## Nb2CoSi2 in No. 12
DFT (r2SCAN) results
mean first-shell distance at the Nb site: 2.713 Å

## Nb2CoSb in P21/m
DFT (r2SCAN) results
mean first-shell distance at the Nb site: 2.566 Å